DFT results

S (P3221) | rVV10 (remark: doubtful: it relaxed to a cell whose proportions differ from the given one's by over 8%) | theoretical smallest direct gap: 1.827 eV
PtO2 (P-3m1), lattice fixed to that of NiO2 | vdW-DF3-opt1 (remark: doubtful: it relaxed to a cell whose proportions differ from the given one's by over 8%) | theoretical smallest direct gap: 1.466 eV
In2Al2P3Sb (R3m), +2% (11-20) biaxial strain, out-of-plane dimension fixed | rMGGAC (remark: doubtful: the run may have ended in a false, metastable or unconverged electronic or spin state) | theoretical smallest direct gap: 1.341 eV
CuZnAlSe3 (Cm) | HISS | theoretical smallest direct gap: 2.339 eV
In2Ga2PAs3 (P3m1), pressurized to 4 GPa | HSE12s | theoretical smallest direct gap: 0.845 eV
AlBN2 (P-4m2), +2% (001) biaxial strain, out-of-plane dimension fixed | hybrid DFT (HSE06) | theoretical smallest direct gap: 4.370 eV
LaAuOS (Cmme) | vdW-DF2 | theoretical smallest direct gap: 1.446 eV
Sc3GaN4 (I4/mmm) | r²SCANh | theoretical smallest direct gap: 1.588 eV